{"formula": "MgZnYSi2", "sg": "Pmmm", "xc": "r2SCAN-L", "density of states within about 0.4 eV of the Fermi energy [states/eV per atom]": 0.312}
{"formula": "Sc2SiTe", "sg": "R-3m", "xc": "HSE03+SOC", "volume per atom [Å³/atom]": 23}